Relaxed structures from a DFT study of F at the Σ7 (0001) twist grain boundary in hcp Ru

They can include metastable forms and reference structures, such as a clean host or a free molecule. Learned potentials proposed many of the starting structures, and made any amorphous part.

A periodic cell (1 F and 251 Ru atoms), relaxed in r2SCAN with the first 42 atoms held:
252
Lattice="12.3917 0 0 -6.1959 10.7316 0 0 0 25.8435" pbc="T T T"
Ru 8.261 0 1.094
Ru 2.065 3.577 1.094
Ru -4.131 7.154 1.094
Ru 5.596 0.525 1.155
Ru 2.943 1.006 1.155
Ru 0.365 1.547 1.186
Ru 10.049 2.046 1.155
Ru 7.354 2.487 1.186
Ru 4.674 3.119 1.186
Ru -0.6 4.102 1.155
Ru 9.139 4.584 1.155
Ru 6.561 5.124 1.186
Ru 3.853 5.623 1.155
Ru 1.158 6.065 1.186
Ru -1.523 6.697 1.186
Ru 5.596 7.679 1.155
Ru 2.943 8.161 1.155
Ru 0.365 8.702 1.186
Ru -2.343 9.2 1.155
Ru -5.039 9.642 1.186
Ru 4.674 10.274 1.186
Ru 4.131 0 24.749
Ru 6.796 0.525 24.688
Ru 9.449 1.006 24.688
Ru -0.365 1.547 24.658
Ru 2.343 2.046 24.688
Ru 5.038 2.487 24.658
Ru 7.718 3.119 24.658
Ru -2.065 3.577 24.749
Ru 0.6 4.102 24.688
Ru 3.253 4.584 24.688
Ru 5.831 5.124 24.658
Ru 8.539 5.623 24.688
Ru -1.158 6.065 24.658
Ru 1.522 6.697 24.658
Ru 4.131 7.154 24.749
Ru 6.796 7.679 24.688
Ru -2.943 8.161 24.688
Ru -0.365 8.702 24.658
Ru 2.343 9.2 24.688
Ru 5.038 9.642 24.658
Ru -4.674 10.274 24.658
Ru 4.129 0.007 3.298
Ru 1.484 0.502 3.255
Ru 11.22 1.048 3.254
Ru 8.564 1.535 3.254
Ru 5.882 2.05 3.254
Ru 3.235 2.557 3.256
Ru 0.59 3.082 3.255
Ru -2.067 3.584 3.307
Ru 7.681 4.077 3.254
Ru 5.024 4.623 3.253
Ru 2.367 5.111 3.254
Ru -0.317 5.627 3.251
Ru -2.961 6.136 3.253
Ru 6.786 6.661 3.254
Ru 4.13 7.162 3.296
Ru 1.485 7.656 3.255
Ru -1.172 8.199 3.254
Ru -3.829 8.689 3.256
Ru 5.881 9.206 3.255
Ru 3.235 9.713 3.256
Ru 0.591 10.238 3.255
Ru 8.26 0.013 5.364
Ru 5.605 0.522 5.379
Ru 2.952 1.035 5.379
Ru 0.3 1.547 5.404
Ru 10.03 2.059 5.382
Ru 7.372 2.562 5.402
Ru 4.717 3.085 5.388
Ru 2.065 3.589 5.36
Ru -0.588 4.099 5.377
Ru 9.146 4.614 5.377
Ru 6.496 5.124 5.386
Ru 3.835 5.638 5.377
Ru 1.177 6.141 5.389
Ru -1.479 6.662 5.397
Ru -4.132 7.169 5.363
Ru 5.602 7.679 5.379
Ru 2.953 8.191 5.379
Ru 0.3 8.701 5.389
Ru -2.362 9.213 5.378
Ru -5.02 9.718 5.393
Ru 4.717 10.241 5.39
Ru 1.477 0.527 7.534
Ru 11.207 1.056 7.535
Ru 8.561 1.553 7.541
Ru 5.89 2.063 7.53
Ru 3.242 2.574 7.537
Ru 0.587 3.091 7.543
Ru 7.674 4.105 7.528
Ru 5.015 4.625 7.524
Ru 2.364 5.128 7.531
Ru -0.303 5.64 7.523
Ru -2.958 6.152 7.532
Ru 6.78 6.672 7.537
Ru 1.478 7.687 7.526
Ru -1.18 8.198 7.532
Ru -3.837 8.708 7.538
Ru 5.892 9.225 7.532
Ru 3.243 9.732 7.544
Ru 0.59 10.246 7.54
Ru 4.128 0.018 7.555
Ru -2.068 3.597 7.56
Ru 4.13 7.178 7.554
Ru 8.264 0.026 9.627
Ru 2.067 3.602 9.618
Ru -0.592 4.088 9.643
Ru 9.139 4.611 9.632
Ru 6.5 5.148 9.642
Ru 1.187 6.146 9.631
Ru -4.132 7.185 9.618
Ru 5.597 0.528 9.663
Ru 2.958 1.05 9.661
Ru 0.305 1.568 9.68
Ru 10.018 2.114 9.682
Ru 7.366 2.561 9.666
Ru 4.707 3.109 9.659
Ru 3.837 5.653 9.66
Ru -1.49 6.667 9.664
Ru 5.594 7.704 9.67
Ru 2.959 8.206 9.665
Ru 0.308 8.72 9.662
Ru -2.368 9.225 9.661
Ru -5.022 9.722 9.67
Ru 4.703 10.27 9.657
Ru 1.524 0.499 11.736
Ru 11.21 1.153 11.744
Ru 5.816 2.056 11.733
Ru 7.637 4.077 11.722
Ru 5.073 4.702 11.73
Ru 2.337 5.133 11.748
Ru -0.244 5.671 11.693
Ru -3.017 6.214 11.745
Ru 1.495 7.618 11.716
Ru -1.157 8.281 11.74
Ru 5.814 9.267 11.742
Ru 4.123 0.007 11.825
Ru 8.497 1.553 11.777
Ru 3.238 2.611 11.768
Ru 0.645 3.056 11.785
Ru 6.786 6.672 11.753
Ru 4.127 7.182 11.83
Ru -3.843 8.685 11.769
Ru 3.261 9.775 11.772
Ru 0.605 10.251 11.762
F -1.978 4.389 12.168
Ru 2.084 3.557 14.031
Ru 8.253 7.136 14.037
Ru 2.073 10.696 14.023
Ru 10.871 0.438 14.112
Ru 1.161 1.054 14.111
Ru 3.854 1.509 14.075
Ru 6.571 1.997 14.1
Ru 9.17 2.515 14.088
Ru -0.605 2.982 14.102
Ru 4.678 4.003 14.097
Ru 7.384 4.622 14.116
Ru 0.338 5.566 14.128
Ru 2.942 6.122 14.076
Ru 5.591 6.587 14.067
Ru -1.517 7.57 14.099
Ru 1.159 8.196 14.104
Ru 3.857 8.659 14.073
Ru 6.57 9.149 14.106
Ru -3.247 9.701 14.079
Ru -0.605 10.172 14.07
Ru -2.354 5.052 14.173
Ru 6.789 0.475 16.177
Ru 9.435 1 16.182
Ru -0.309 1.508 16.188
Ru 2.371 2.026 16.179
Ru 5.03 2.514 16.174
Ru 7.689 3.052 16.176
Ru 10.335 3.54 16.236
Ru 0.594 4.048 16.193
Ru 3.244 4.578 16.174
Ru 5.885 5.082 16.176
Ru 8.557 5.611 16.196
Ru -1.168 6.098 16.194
Ru 1.487 6.631 16.175
Ru 4.137 7.129 16.215
Ru 6.788 7.625 16.18
Ru -2.954 8.157 16.174
Ru -0.312 8.66 16.176
Ru 2.369 9.176 16.175
Ru 5.03 9.663 16.175
Ru -4.706 10.207 16.177
Ru -2.061 10.708 16.218
Ru 10.915 0.481 18.31
Ru 1.182 1.006 18.32
Ru 3.838 1.511 18.302
Ru 6.499 2.022 18.316
Ru 9.149 2.531 18.308
Ru -0.588 3.046 18.315
Ru 2.071 3.557 18.29
Ru 4.72 4.061 18.314
Ru 7.373 4.582 18.314
Ru -2.361 5.088 18.313
Ru 0.305 5.599 18.314
Ru 2.956 6.111 18.302
Ru 5.606 6.623 18.305
Ru 8.262 7.139 18.293
Ru -1.477 7.641 18.317
Ru 1.178 8.16 18.314
Ru 3.835 8.664 18.3
Ru 6.499 9.178 18.316
Ru -3.24 9.69 18.304
Ru -0.59 10.201 18.304
Ru 2.064 10.707 18.288
Ru 6.788 0.496 20.462
Ru 9.44 1.009 20.466
Ru -0.301 1.519 20.456
Ru 2.364 2.033 20.464
Ru 5.021 2.536 20.455
Ru 7.676 3.058 20.455
Ru 10.328 3.564 20.482
Ru 0.594 4.073 20.468
Ru 3.245 4.588 20.464
Ru 5.895 5.097 20.454
Ru 8.558 5.611 20.466
Ru -1.175 6.114 20.457
Ru 1.481 6.636 20.452
Ru 4.132 7.142 20.48
Ru 6.788 7.65 20.464
Ru -2.951 8.165 20.466
Ru -0.3 8.675 20.454
Ru 2.364 9.187 20.463
Ru 5.02 9.691 20.452
Ru -4.715 10.213 20.454
Ru -2.064 10.719 20.48
Ru 2.067 3.57 22.547
Ru 8.261 7.148 22.548
Ru 2.065 10.724 22.547
Ru 10.906 0.487 22.59
Ru 1.171 1.033 22.59
Ru 3.828 1.52 22.588
Ru 6.51 2.036 22.59
Ru 9.155 2.543 22.59
Ru -0.591 3.069 22.59
Ru 4.71 4.065 22.59
Ru 7.367 4.61 22.59
Ru -2.369 5.097 22.591
Ru 0.315 5.614 22.59
Ru 2.959 6.121 22.589
Ru 5.605 6.647 22.588
Ru -1.486 7.643 22.59
Ru 1.171 8.187 22.59
Ru 3.827 8.674 22.588
Ru 6.51 9.191 22.59
Ru -3.237 9.699 22.589
Ru -0.591 10.224 22.588

A periodic cell (1 F and 251 Ru atoms), relaxed in r2SCAN with the first 42 atoms held:
252
Lattice="12.3917 0 0 -6.1959 10.7316 0 0 0 25.8435" pbc="T T T"
Ru 8.261 0 1.094
Ru 2.065 3.577 1.094
Ru -4.131 7.154 1.094
Ru 5.596 0.525 1.155
Ru 2.943 1.006 1.155
Ru 0.365 1.547 1.186
Ru 10.049 2.046 1.155
Ru 7.354 2.487 1.186
Ru 4.674 3.119 1.186
Ru -0.6 4.102 1.155
Ru 9.139 4.584 1.155
Ru 6.561 5.124 1.186
Ru 3.853 5.623 1.155
Ru 1.158 6.065 1.186
Ru -1.523 6.697 1.186
Ru 5.596 7.679 1.155
Ru 2.943 8.161 1.155
Ru 0.365 8.702 1.186
Ru -2.343 9.2 1.155
Ru -5.039 9.642 1.186
Ru 4.674 10.274 1.186
Ru 4.131 0 24.749
Ru 6.796 0.525 24.688
Ru 9.449 1.006 24.688
Ru -0.365 1.547 24.658
Ru 2.343 2.046 24.688
Ru 5.038 2.487 24.658
Ru 7.718 3.119 24.658
Ru -2.065 3.577 24.749
Ru 0.6 4.102 24.688
Ru 3.253 4.584 24.688
Ru 5.831 5.124 24.658
Ru 8.539 5.623 24.688
Ru -1.158 6.065 24.658
Ru 1.522 6.697 24.658
Ru 4.131 7.154 24.749
Ru 6.796 7.679 24.688
Ru -2.943 8.161 24.688
Ru -0.365 8.702 24.658
Ru 2.343 9.2 24.688
Ru 5.038 9.642 24.658
Ru -4.674 10.274 24.658
Ru 4.128 0.001 3.3
Ru 1.484 0.494 3.262
Ru 11.222 1.04 3.255
Ru 8.562 1.527 3.256
Ru 5.879 2.046 3.255
Ru 3.235 2.551 3.257
Ru 0.59 3.077 3.257
Ru -2.065 3.579 3.3
Ru 7.68 4.073 3.255
Ru 5.025 4.616 3.262
Ru 2.368 5.104 3.257
Ru -0.316 5.623 3.261
Ru -2.959 6.13 3.257
Ru 6.786 6.652 3.257
Ru 4.13 7.153 3.3
Ru 1.484 7.648 3.255
Ru -1.172 8.194 3.256
Ru -3.83 8.683 3.257
Ru 5.881 9.198 3.255
Ru 3.235 9.708 3.255
Ru 0.591 10.23 3.255
Ru 8.261 0 5.365
Ru 5.609 0.507 5.376
Ru 2.958 1.024 5.388
Ru 0.296 1.538 5.397
Ru 10.026 2.044 5.376
Ru 7.372 2.551 5.391
Ru 4.715 3.065 5.397
Ru 2.065 3.577 5.38
Ru -0.594 4.081 5.388
Ru 9.149 4.601 5.38
Ru 6.497 5.111 5.395
Ru 3.83 5.628 5.388
Ru 1.184 6.129 5.397
Ru -1.48 6.649 5.395
Ru -4.131 7.155 5.362
Ru 5.605 7.663 5.38
Ru 2.952 8.182 5.376
Ru 0.3 8.687 5.391
Ru -2.363 9.2 5.38
Ru -5.019 9.704 5.395
Ru 4.718 10.226 5.391
Ru 11.21 1.03 7.529
Ru 8.553 1.532 7.543
Ru 5.892 2.041 7.529
Ru 3.287 2.518 7.525
Ru 0.535 3.048 7.525
Ru 7.672 4.084 7.529
Ru 2.369 5.167 7.525
Ru -0.301 5.622 7.549
Ru -2.959 6.133 7.539
Ru 6.788 6.649 7.539
Ru 1.48 7.662 7.53
Ru -1.179 8.182 7.529
Ru -3.834 8.682 7.539
Ru 5.893 9.199 7.529
Ru 3.243 9.712 7.543
Ru 0.59 10.221 7.543
Ru 4.133 0.001 7.556
Ru 1.475 0.508 7.55
Ru 10.323 3.574 7.556
Ru 5.016 4.603 7.55
Ru 4.126 7.159 7.556
F 2.064 3.577 8.93
Ru 8.26 0.001 9.622
Ru 8.26 7.155 9.626
Ru 5.607 0.498 9.673
Ru 2.965 0.991 9.681
Ru 0.287 1.508 9.682
Ru 10.017 2.049 9.672
Ru 7.346 2.539 9.667
Ru 4.744 3.073 9.682
Ru -0.627 4.091 9.681
Ru 9.172 4.599 9.665
Ru 6.519 5.116 9.669
Ru 3.854 5.652 9.68
Ru 1.16 6.151 9.682
Ru -1.496 6.667 9.668
Ru 5.59 7.643 9.665
Ru 2.96 8.186 9.673
Ru 0.322 8.671 9.668
Ru -2.375 9.223 9.664
Ru -5.028 9.681 9.668
Ru 4.719 10.254 9.667
Ru 1.519 0.456 11.734
Ru 3.206 2.59 11.749
Ru 0.638 3.082 11.748
Ru 7.72 4.038 11.735
Ru 5.037 4.667 11.734
Ru 2.347 5.061 11.749
Ru -0.369 5.61 11.736
Ru -1.165 8.247 11.736
Ru 5.828 9.181 11.737
Ru 11.225 1.095 11.751
Ru 8.519 1.531 11.766
Ru 5.827 2.024 11.753
Ru 10.31 3.573 11.836
Ru -2.945 6.153 11.771
Ru 6.798 6.627 11.772
Ru 4.133 7.17 11.837
Ru 1.527 7.615 11.751
Ru -3.86 8.684 11.772
Ru 3.258 9.742 11.765
Ru 0.609 10.193 11.765
Ru -2.057 10.721 11.836
Ru 8.263 0 14.018
Ru 3.853 1.55 14.03
Ru -0.581 3.044 14.031
Ru 2.067 3.576 14.028
Ru 2.93 6.134 14.031
Ru -4.129 7.154 14.015
Ru 10.871 0.451 14.114
Ru 1.165 1.08 14.108
Ru 6.569 2.03 14.113
Ru 9.138 2.567 14.077
Ru 4.681 4.043 14.108
Ru 7.356 4.663 14.107
Ru -2.344 5.108 14.08
Ru 0.359 5.605 14.107
Ru 5.599 6.631 14.081
Ru -1.518 7.612 14.106
Ru 1.155 8.247 14.114
Ru 3.856 8.689 14.077
Ru 6.562 9.184 14.106
Ru -3.248 9.721 14.081
Ru -0.595 10.203 14.077
Ru 4.135 0.003 16.212
Ru 6.788 0.5 16.178
Ru 9.435 1.026 16.178
Ru -0.312 1.535 16.171
Ru 2.376 2.05 16.171
Ru 5.026 2.537 16.171
Ru 7.685 3.082 16.178
Ru -2.061 3.573 16.212
Ru 0.592 4.073 16.171
Ru 3.236 4.606 16.171
Ru 5.882 5.112 16.174
Ru 8.567 5.628 16.18
Ru -1.169 6.113 16.174
Ru 1.489 6.658 16.171
Ru 4.129 7.155 16.212
Ru 6.79 7.654 16.18
Ru -2.957 8.18 16.179
Ru -0.313 8.688 16.178
Ru 2.372 9.203 16.178
Ru 5.028 9.691 16.178
Ru -4.706 10.237 16.174
Ru 8.262 -0.001 18.284
Ru 10.916 0.505 18.313
Ru 1.179 1.027 18.311
Ru 3.835 1.531 18.297
Ru 6.497 2.044 18.313
Ru 9.152 2.554 18.301
Ru -0.59 3.067 18.297
Ru 2.067 3.576 18.283
Ru 4.717 4.082 18.312
Ru 7.374 4.605 18.312
Ru -2.36 5.106 18.302
Ru 0.303 5.619 18.312
Ru 2.954 6.131 18.297
Ru 5.604 6.644 18.302
Ru -4.129 7.154 18.287
Ru -1.479 7.658 18.312
Ru 1.178 8.179 18.313
Ru 3.835 8.683 18.302
Ru 6.5 9.197 18.313
Ru -3.241 9.71 18.302
Ru -0.592 10.223 18.302
Ru 5.895 5.11 20.449
Ru -1.176 6.126 20.449
Ru -4.715 10.226 20.449
Ru 4.132 0 20.479
Ru 6.788 0.509 20.46
Ru 9.44 1.023 20.461
Ru -0.299 1.533 20.45
Ru 2.364 2.046 20.461
Ru 5.02 2.55 20.451
Ru 7.676 3.072 20.451
Ru -2.064 3.576 20.479
Ru 0.592 4.085 20.461
Ru 3.244 4.6 20.461
Ru 8.559 5.623 20.462
Ru 1.48 6.648 20.451
Ru 4.131 7.154 20.479
Ru 6.788 7.663 20.462
Ru -2.951 8.177 20.462
Ru -0.3 8.687 20.451
Ru 2.363 9.2 20.46
Ru 5.02 9.704 20.451
Ru 8.261 -0.001 22.544
Ru 2.065 3.576 22.546
Ru -4.131 7.154 22.545
Ru 10.906 0.494 22.588
Ru 1.171 1.039 22.589
Ru 3.826 1.526 22.586
Ru 6.51 2.043 22.588
Ru 9.155 2.55 22.587
Ru -0.591 3.076 22.586
Ru 4.71 4.071 22.588
Ru 7.366 4.616 22.588
Ru -2.368 5.103 22.587
Ru 0.314 5.619 22.588
Ru 2.959 6.127 22.586
Ru 5.604 6.652 22.587
Ru -1.486 7.648 22.588
Ru 1.17 8.193 22.588
Ru 3.827 8.681 22.587
Ru 6.51 9.197 22.588
Ru -3.237 9.705 22.587
Ru -0.591 10.23 22.587

A periodic cell (1 F and 252 Ru atoms), relaxed in r2SCAN with the first 42 atoms held:
253
Lattice="12.3917 0 0 -6.1959 10.7316 0 0 0 25.8435" pbc="T T T"
Ru 8.261 0 1.094
Ru 2.065 3.577 1.094
Ru -4.131 7.154 1.094
Ru 5.596 0.525 1.155
Ru 2.943 1.006 1.155
Ru 0.365 1.547 1.186
Ru 10.049 2.046 1.155
Ru 7.354 2.487 1.186
Ru 4.674 3.119 1.186
Ru -0.6 4.102 1.155
Ru 9.139 4.584 1.155
Ru 6.561 5.124 1.186
Ru 3.853 5.623 1.155
Ru 1.158 6.065 1.186
Ru -1.523 6.697 1.186
Ru 5.596 7.679 1.155
Ru 2.943 8.161 1.155
Ru 0.365 8.702 1.186
Ru -2.343 9.2 1.155
Ru -5.039 9.642 1.186
Ru 4.674 10.274 1.186
Ru 4.131 0 24.749
Ru 6.796 0.525 24.688
Ru 9.449 1.006 24.688
Ru -0.365 1.547 24.658
Ru 2.343 2.046 24.688
Ru 5.038 2.487 24.658
Ru 7.718 3.119 24.658
Ru -2.065 3.577 24.749
Ru 0.6 4.102 24.688
Ru 3.253 4.584 24.688
Ru 5.831 5.124 24.658
Ru 8.539 5.623 24.688
Ru -1.158 6.065 24.658
Ru 1.522 6.697 24.658
Ru 4.131 7.154 24.749
Ru 6.796 7.679 24.688
Ru -2.943 8.161 24.688
Ru -0.365 8.702 24.658
Ru 2.343 9.2 24.688
Ru 5.038 9.642 24.658
Ru -4.674 10.274 24.658
Ru 4.13 0.005 3.292
Ru 1.483 0.499 3.251
Ru 11.218 1.044 3.25
Ru 8.562 1.532 3.253
Ru 5.88 2.048 3.252
Ru 3.234 2.557 3.254
Ru 0.589 3.081 3.252
Ru -2.068 3.583 3.294
Ru 7.681 4.077 3.252
Ru 5.024 4.623 3.252
Ru 2.366 5.11 3.253
Ru -0.317 5.626 3.252
Ru -2.961 6.133 3.253
Ru 6.785 6.657 3.252
Ru 4.128 7.16 3.294
Ru 1.484 7.653 3.252
Ru -1.172 8.198 3.252
Ru -3.83 8.685 3.253
Ru 5.878 9.202 3.251
Ru 3.233 9.71 3.253
Ru 0.59 10.235 3.253
Ru 8.26 0.009 5.358
Ru 5.605 0.518 5.375
Ru 2.953 1.033 5.371
Ru 0.296 1.544 5.381
Ru 10.027 2.057 5.375
Ru 7.373 2.559 5.385
Ru 4.715 3.084 5.38
Ru 2.063 3.589 5.356
Ru -0.595 4.098 5.374
Ru 9.147 4.609 5.378
Ru 6.496 5.12 5.387
Ru 3.832 5.634 5.374
Ru 1.174 6.137 5.388
Ru -1.48 6.659 5.387
Ru -4.133 7.162 5.358
Ru 5.602 7.671 5.375
Ru 2.95 8.185 5.375
Ru 0.3 8.696 5.383
Ru -2.362 9.208 5.37
Ru -5.023 9.711 5.38
Ru 4.712 10.235 5.381
Ru 4.13 0.01 7.536
Ru 1.471 0.522 7.506
Ru 11.203 1.042 7.515
Ru 8.554 1.545 7.534
Ru 5.894 2.063 7.515
Ru 3.24 2.577 7.525
Ru 0.585 3.091 7.519
Ru 7.671 4.1 7.524
Ru 5.015 4.625 7.521
Ru 2.356 5.126 7.534
Ru -0.307 5.637 7.527
Ru -2.957 6.147 7.537
Ru 6.783 6.659 7.536
Ru 1.474 7.674 7.526
Ru -1.181 8.197 7.524
Ru -3.839 8.698 7.52
Ru 5.884 9.209 7.516
Ru 3.237 9.722 7.534
Ru 0.592 10.233 7.532
Ru -2.07 3.593 7.551
Ru 4.123 7.169 7.553
Ru 8.265 0.018 9.62
Ru 5.616 0.527 9.64
Ru 2.963 1.054 9.625
Ru 0.282 1.571 9.623
Ru 4.713 3.108 9.644
Ru 2.051 3.597 9.613
Ru -4.133 7.175 9.616
Ru -2.377 9.213 9.65
Ru -5.039 9.701 9.624
Ru 10.014 2.068 9.664
Ru 7.374 2.561 9.651
Ru -0.597 4.099 9.666
Ru 9.153 4.62 9.662
Ru 6.504 5.128 9.666
Ru 3.821 5.641 9.66
Ru 1.163 6.135 9.668
Ru -1.491 6.679 9.662
Ru 5.596 7.671 9.659
Ru 2.953 8.197 9.667
Ru 0.307 8.701 9.665
Ru 4.7 10.252 9.653
Ru 1.421 0.507 11.582
Ru 4.231 0.012 11.683
Ru 11.224 1.088 11.717
Ru 5.839 2.056 11.711
Ru 3.276 2.622 11.718
Ru 7.709 4.062 11.732
Ru 5.024 4.678 11.738
Ru -0.374 5.633 11.743
Ru 1.511 7.635 11.739
Ru -1.177 8.262 11.745
Ru 5.844 9.209 11.719
Ru 0.593 10.238 11.745
Ru 8.522 1.552 11.781
Ru 0.594 3.056 11.774
Ru -2.071 3.598 11.83
Ru 2.33 5.127 11.763
Ru -2.944 6.164 11.764
Ru 6.791 6.643 11.761
Ru 4.122 7.172 11.827
Ru -3.895 8.697 11.755
Ru 3.263 9.742 11.777
F 2.587 0.477 13.389
Ru 4.1 1.682 14.046
Ru 2.074 3.562 14.002
Ru 8.259 7.112 14.01
Ru 2.042 10.714 14.014
Ru 10.825 0.425 14.125
Ru 0.864 1.144 14.118
Ru 6.585 2.01 14.141
Ru 9.154 2.571 14.085
Ru -0.637 3.086 14.117
Ru 7.367 4.618 14.132
Ru -2.362 5.101 14.087
Ru 0.395 5.562 14.11
Ru 2.956 6.12 14.081
Ru 5.618 6.622 14.07
Ru -1.471 7.555 14.141
Ru 1.169 8.207 14.121
Ru 3.859 8.67 14.084
Ru 6.559 9.173 14.108
Ru -0.591 10.168 14.074
Ru 4.716 4.077 14.154
Ru -3.142 9.402 14.155
Ru 2.372 2.028 16.141
Ru 6.788 0.477 16.191
Ru 9.418 1.012 16.194
Ru -0.354 1.526 16.223
Ru 5.044 2.543 16.224
Ru 7.697 3.065 16.201
Ru 10.317 3.572 16.249
Ru 0.605 4.058 16.193
Ru 3.241 4.585 16.187
Ru 5.901 5.114 16.2
Ru 8.561 5.602 16.205
Ru -1.155 6.075 16.199
Ru 1.494 6.636 16.18
Ru 4.141 7.14 16.224
Ru 6.792 7.646 16.189
Ru -2.936 8.108 16.243
Ru -0.301 8.666 16.195
Ru 2.37 9.19 16.183
Ru 5.027 9.676 16.185
Ru -4.703 10.21 16.169
Ru -2.056 10.727 16.196
Ru 10.903 0.486 18.332
Ru 1.181 1.014 18.304
Ru 3.832 1.518 18.302
Ru 6.503 2.027 18.329
Ru 9.148 2.54 18.325
Ru -0.59 3.062 18.324
Ru 2.073 3.551 18.281
Ru 4.721 4.08 18.333
Ru 7.377 4.59 18.337
Ru -2.36 5.094 18.327
Ru 0.311 5.604 18.326
Ru 2.956 6.12 18.307
Ru 5.607 6.638 18.316
Ru 8.254 7.133 18.314
Ru -1.46 7.637 18.332
Ru 1.185 8.168 18.323
Ru 3.837 8.67 18.308
Ru 6.504 9.191 18.313
Ru -3.234 9.695 18.305
Ru -0.597 10.209 18.301
Ru 2.065 10.715 18.296
Ru 6.787 0.497 20.469
Ru 9.438 1.013 20.473
Ru -0.299 1.523 20.456
Ru 2.363 2.035 20.464
Ru 5.02 2.54 20.459
Ru 7.675 3.062 20.463
Ru 10.329 3.567 20.49
Ru 0.599 4.077 20.468
Ru 3.243 4.591 20.465
Ru 5.896 5.104 20.461
Ru 8.56 5.615 20.474
Ru -1.172 6.116 20.463
Ru 1.483 6.641 20.46
Ru 4.132 7.146 20.487
Ru 6.787 7.66 20.47
Ru -2.948 8.168 20.469
Ru -0.297 8.682 20.463
Ru 2.366 9.191 20.469
Ru 5.022 9.692 20.458
Ru -4.713 10.219 20.45
Ru -2.064 10.723 20.477
Ru 2.067 3.57 22.548
Ru 10.907 0.489 22.592
Ru 1.172 1.034 22.588
Ru 3.827 1.522 22.589
Ru 6.51 2.038 22.593
Ru 9.155 2.546 22.594
Ru -0.59 3.071 22.593
Ru 4.71 4.067 22.593
Ru 7.367 4.612 22.595
Ru -2.368 5.098 22.594
Ru 0.317 5.614 22.592
Ru 2.96 6.123 22.591
Ru 5.605 6.65 22.592
Ru 8.262 7.15 22.551
Ru -1.485 7.644 22.593
Ru 1.172 8.189 22.593
Ru 3.828 8.676 22.591
Ru 6.513 9.195 22.591
Ru -3.236 9.701 22.59
Ru -0.593 10.226 22.591
Ru 2.064 10.726 22.551
